Calculated properties

Task: estimate the PBEsol result for N incorporated on the O sublattice (site 2 of 2) in Cs4O5At in I4, No. 79 (1/15 substitution).
Answer: substitution energy E_sub 4.41 eV

Q: What does r²SCAN give for Tl substituting for Ga (5-fold site) in Ba2CuGa3Al4 in C222 (1 in 9)?
A: The substitution energy E_sub is 0.56 eV.

Q: What does LDA give for P incorporated on the S sublattice (next to 2 S) in NaTlS3 in Cm, No. 8 (1/18 substitution) (remark: doubtful: it includes the strain energy of another functional's geometry)?
A: The substitution energy E_sub is 0.40 eV.

Q: What does PET-OMAD-S (machine-learned potential) give for Bi incorporated on the Te sublattice in PdTe2 (palladium ditelluride) in Pa-3, No. 205 (1/16 substitution)?
A: The substitution energy E_sub is -0.18 eV.

Task: estimate the PBEsol result for Br incorporated on the S sublattice in KNaS in Pnma, No. 62 (1/8 substitution).
Answer: substitution energy E_sub 0.84 eV

Q: What does r²SCAN give for P substituting for Se (3-fold site) in RbTlCdSe2 in C2/m (1 in 12)?
A: The substitution energy E_sub is 2.32 eV.

Task: estimate the HSE06 result for Bi substituting for Te in Ag2SnSTe2 in Cm (1 in 12) (remark: doubtful: it includes the strain energy of another functional's geometry).
Answer: substitution energy E_sub 1.59 eV

Q: What does r2SCAN+rVV10 give for O incorporated on the F sublattice (site 2 of 3) in CaCrF5 in C2/c, No. 15 (1/20 substitution) (remark: doubtful: it includes the strain energy of another functional's geometry)?
A: The substitution energy E_sub is 2.59 eV.

Task: estimate the r2SCAN+D3(BJ) result for In incorporated on the Sn sublattice (site 1 of 3) in HfSn3O8 in Cm, No. 8 (1/9 substitution).
Answer: substitution energy E_sub 2.40 eV

Q: What does r2SCAN+D3(BJ) give for vanadium incorporated on the Ta sublattice in Hf2TaMoSi2 in Pmc21, No. 26 (1/4 substitution)?
A: The substitution energy E_sub is 0.08 eV.

Task: estimate the r2SCAN+D3(BJ)-ATM result for O incorporated on the F sublattice in Rb2OsF2Br4 in C2/m, No. 12 (1/8 substitution) (remark: doubtful: it includes the strain energy of another functional's geometry).
Answer: substitution energy E_sub 1.59 eV

Task: estimate the BEEF-vdW result for Nb substituting for Fe in FeCo2Ga in Fm-3m (1 in 8) (remark: doubtful: it includes the strain energy of another functional's geometry).
Answer: substitution energy E_sub -0.09 eV

Task: estimate the HSE06 result for Pt incorporated on the Pd sublattice in Y3Pd2Sn3 in P31m, No. 157 (1/6 substitution).
Answer: substitution energy E_sub -0.52 eV

Task: estimate the MACE-MPA-0 (machine-learned potential) result for Al substituting for Fe in YFeIrSi2 in I-4m2 (1 in 5).
Answer: substitution energy E_sub 0.28 eV

Task: estimate the HSE06 result for Ti substituting for Ca in CaZnPtGe2 in I-4m2 (1 in 5) (remark: doubtful: it includes the strain energy of another functional's geometry).
Answer: substitution energy E_sub 2.06 eV

Task: estimate the MACE-MPA-0 (machine-learned potential) result for Zr substituting for Cu in 2H-CuAlO2 in P63/mmc (1 in 8).
Answer: substitution energy E_sub -0.31 eV

Q: What does r²SCAN give for Cd incorporated on the vanadium sublattice in Ca3VN3 in Cmcm, No. 63 (1/4 substitution)?
A: The substitution energy E_sub is 4.35 eV.

Task: estimate the PBEsol+D3(BJ) result for Cu incorporated on the Ag sublattice in Ag2HgGeSe3Te in Cm, No. 8 (1/8 substitution) (remark: doubtful: it includes the strain energy of another functional's geometry).
Answer: substitution energy E_sub -0.19 eV

Task: estimate the PET-OMat-S (machine-learned potential) result for Sn incorporated on the As sublattice in Na3AlAs2 in Ibam, No. 72 (1/16 substitution).
Answer: substitution energy E_sub 1.78 eV

Task: estimate the r2SCAN+rVV10 result for Ni substituting for Cu in Sr2Cu in I4/mcm (1 in 8).
Answer: substitution energy E_sub 0.32 eV

Q: What does rVV10 give for Se incorporated on the S sublattice (site 3 of 7) in ordered Hf0.5Zr0.5S1.75Te0.25 in Pm, No. 6 (1/14 substitution)?
A: The substitution energy E_sub is 0.63 eV.

Q: What does PBEsol give for Zr incorporated on the Nb sublattice in KNbO3 (potassium niobate) in Amm2, No. 38 (1/8 substitution)?
A: The substitution energy E_sub is 0.38 eV.

Q: What does PET-OMAD-S (machine-learned potential) give for Zn substituting for Cu (next to 8 Cu) in Pd3Cu4 in R-3 (1 in 16)?
A: The substitution energy E_sub is -0.66 eV.

Q: What does r2SCAN+D3(BJ) give for Na incorporated on the Zn sublattice in LiNbO3-type zinc metagermanate (1/8 substitution)?
A: The substitution energy E_sub is 1.62 eV.